compound & case & theory & remark & result \\
\hline
amorphous In-Ga-Zn oxide (In:Ga:Zn = 1:3:6) & O atom (bonded to 2 Ga and 2 Zn; 3.18 Å from the defect) at an O vacancy holding two H (charge +2; as one H on metal and a hydroxyl; the missing O was bonded to 2 Ga and 1 Zn; nearest metals Ga at 1.8 Å, Ga at 1.9 Å, Zn at 2.6 Å, Zn at 3.2 Å and Ga at 3.4 Å) & r²SCAN & such values missed their lab check; a learned potential made the glass & ¹⁷O QCC (C_Q) 2.34 MHz; asymmetry ηQ of the quadrupole coupling tensor 0.51 \\
amorphous In-Zn-O with In:Zn = 1:3 & O atom (bonded to 1 In and 3 Zn; 2.56 Å from the defect) at an O vacancy holding one H (charge -1; as H on metal; the missing O was bonded to 1 In and 3 Zn; nearest metals Zn at 1.5 Å, Zn at 1.9 Å, In at 2.2 Å, Zn at 2.7 Å and Zn at 2.9 Å) & r²SCAN & such values missed their lab check; a learned potential made the glass; it may ionize in a larger cell; metals trap two of the electrons, and in HSE06 such forms are almost never as stable as charge +1 & ¹⁷O QCC (C_Q) 1.95 MHz; asymmetry ηQ of the quadrupole coupling tensor 0.54 \\
a-InGaZnO (In:Ga:Zn = 3:2:1) & O atom (bonded to 2 In and 1 Ga; 1.96 Å from the defect) at an O vacancy (charge +2; the missing O was bonded to 1 In and 2 Ga; nearest metals In at 2.3 Å, Ga at 2.3 Å, Ga at 2.4 Å, In at 2.9 Å and In at 3.4 Å) & LAK on r²SCAN geometries & such values missed their lab check; a learned potential made the glass; includes a lasting rearrangement of the glass; the sign means little, as η is near 1 & ¹⁷O QCC (C_Q) 5.12 MHz \\
amorphous Ga-Zn oxide (Ga:Zn = 1:2) & O atom (neighbours Zn at 1.90 Å (which has 4 O), Zn at 1.96 Å (4 O), Zn at 2.01 Å (3 O), Zn at 2.06 Å (5 O); 3.57 Å from the defect) at an O vacancy holding one H (charge -1; as H on metal; the missing O was bonded to 1 Ga and 3 Zn; nearest metals Zn at 1.8 Å, Zn at 1.9 Å, Zn at 1.9 Å, Ga at 2.3 Å and Zn at 3.2 Å) & r²SCAN & such values missed their lab check; a learned potential made the glass; metals trap two of the electrons, and in HSE06 such forms are almost never as stable as charge +1 & ¹⁷O QCC (C_Q) -1.68 MHz; asymmetry ηQ of the quadrupole coupling tensor 0.67 \\
InGaZnO4 in the amorphous phase & O atom (bonded to 1 In, 1 Ga and 1 Zn; 2.69 Å from the defect) at an O vacancy holding one H (charge -1; as H on metal; the missing O was bonded to 2 In and 1 Zn; nearest metals In at 1.8 Å, In at 1.9 Å, Zn at 2.2 Å, Ga at 2.8 Å and Ga at 3.0 Å) & HSE06 on r²SCAN geometries & such values missed their lab check; a learned potential made the glass; the structure isn't a minimum in HSE06; it may ionize in a larger cell; metals trap two of the electrons, and in HSE06 such forms are almost never as stable as charge +1 & ¹⁷O QCC (C_Q) 4.11 MHz \\
amorphous In-Ga-O with In:Ga = 3:1 & O atom (bonded to 4 In; 2.81 Å from the defect) at interstitial H (charge +1; as a hydroxyl; nearest metals Ga at 2.4 Å, In at 2.6 Å, In at 2.7 Å, In at 2.8 Å and In at 3.1 Å) & HSE06 on r²SCAN geometries & such values missed their lab check; a learned potential made the glass; the sign means little, as η is near 1 & ¹⁷O QCC (C_Q) 1.80 MHz \\
amorphous In-Ga-O with In:Ga = 2:1 & O atom (bonded to 3 In; 2.79 Å from the defect) at an O vacancy holding one H (charge -1; as H on metal; the missing O was bonded to 2 In and 1 Ga; nearest metals Ga at 1.9 Å, In at 2.2 Å, In at 2.3 Å, In at 3.0 Å and In at 3.6 Å) & r²SCAN & such values missed their lab check; a learned potential made the glass; it may ionize in a larger cell; metals trap two of the electrons, and in HSE06 such forms are almost never as stable as charge +1; includes a lasting rearrangement of the glass & ¹⁷O QCC (C_Q) 5.46 MHz; asymmetry ηQ of the quadrupole coupling tensor 0.20 \\
amorphous In-Ga-O with In:Ga = 1:5 & O atom (bonded to 3 Ga; 3.47 Å from the defect) at interstitial H (charge -1; as a hydroxyl; nearest metals Ga at 2.4 Å, Ga at 2.7 Å, In at 2.7 Å, Ga at 2.8 Å and In at 3.2 Å) & HSE06 on r²SCAN geometries & such values missed their lab check; a learned potential made the glass; it may ionize in a larger cell; metals trap two of the electrons, and in HSE06 such forms are almost never as stable as charge +1 & ¹⁷O QCC (C_Q) 6.58 MHz \\
a-InGaZnO (In:Ga:Zn = 2:1:3) & O atom (bonded to 2 In and 1 Zn at 2.02 to 2.23 Å), undefected host, quenched structure no. 4 & r²SCAN & such values missed their lab check; a learned potential made the glass & ¹⁷O QCC (C_Q) 4.40 MHz; asymmetry ηQ of the quadrupole coupling tensor 0.66 \\
amorphous Ga-Zn-O with Ga:Zn = 1:1 & O atom (bonded to 2 Ga and 2 Zn; 3.38 Å from the defect) at an O vacancy holding two H (charge +2; as one H on metal and a hydroxyl; the missing O was bonded to 2 Ga and 1 Zn; nearest metals Ga at 1.5 Å, Zn at 2.4 Å, Ga at 2.5 Å, Zn at 3.1 Å and Zn at 3.3 Å) & HSE06 on r²SCAN geometries & such values missed their lab check; a learned potential made the glass; the sign means little, as η is near 1 & ¹⁷O QCC (C_Q) 1.98 MHz \\
a-InGaZnO (In:Ga:Zn = 10:1:1) & O atom (bonded to 3 In and 1 Zn; 3.05 Å from the defect) at an O vacancy with one H 2.7 Å away (charge -1; as H on metal; the missing O was bonded to 3 In; the metals nearest to the vacant site are Ga at 1.6 Å, In at 2.1 Å, In at 2.1 Å, In at 2.2 Å and In at 3.9 Å) & LAK on r²SCAN geometries & such values missed their lab check; a learned potential made the glass; it may ionize in a larger cell; metals trap two of the electrons, and in HSE06 such forms are almost never as stable as charge +1 & ¹⁷O QCC (C_Q) 2.05 MHz \\
amorphous In-Zn-O with In:Zn = 2:1 & O atom (bonded to 2 In and 2 Zn; 2.84 Å from the defect) at an O vacancy holding one H (charge +1; as H on metal; the missing O was bonded to 3 In; nearest metals In at 2.1 Å, In at 2.2 Å, In at 2.5 Å, Zn at 3.1 Å and Zn at 3.1 Å) & LAK on r²SCAN geometries & such values missed their lab check; a learned potential made the glass & ¹⁷O QCC (C_Q) 2.74 MHz \\
amorphous In-Zn oxide (In:Zn = 1:5) & O atom (bonded to 4 Zn; 3.06 Å from the defect) at an O vacancy holding one H (charge +1; as H on metal; the missing O was bonded to 1 In and 3 Zn; nearest metals In at 2.0 Å, Zn at 2.1 Å, Zn at 2.3 Å, Zn at 3.1 Å and Zn at 3.2 Å) & r²SCAN & such values missed their lab check; a learned potential made the glass & ¹⁷O QCC (C_Q) 1.75 MHz; asymmetry ηQ of the quadrupole coupling tensor 0.84 \\
amorphous In-Ga-O with In:Ga = 1:2 & O atom (bonded to 1 In and 2 Ga at 1.87 to 2.13 Å), undefected host, quenched structure no. 7 & HSE06 on r²SCAN geometries & such values missed their lab check; a learned potential made the glass & ¹⁷O QCC (C_Q) 3.22 MHz \\
a-InGaZnO (In:Ga:Zn = 2:1:2) & O atom (bonded to 1 In and 2 Zn; to 1 In, 1 Ga and 2 Zn without the defect; 2.60 Å from the defect) at interstitial H (charge +1; as a hydroxyl; nearest metals Zn at 2.3 Å, Ga at 2.5 Å, Zn at 2.5 Å, In at 2.7 Å and Ga at 2.9 Å) & HSE06 on r²SCAN geometries & such values missed their lab check; a learned potential made the glass & ¹⁷O QCC (C_Q) -2.90 MHz \\
amorphous Ga-Zn-O with Ga:Zn = 2:1 & O atom (bonded to 2 Ga and 1 Zn; 1.97 Å from the defect) at interstitial H (charge -1; as a hydroxyl; nearest metals Ga at 2.4 Å, Ga at 2.5 Å, Ga at 2.6 Å, Ga at 2.8 Å and Zn at 3.0 Å) & LAK on r²SCAN geometries & such values missed their lab check; a learned potential made the glass; metals trap two of the electrons; includes a lasting rearrangement of the glass & ¹⁷O QCC (C_Q) 4.94 MHz \\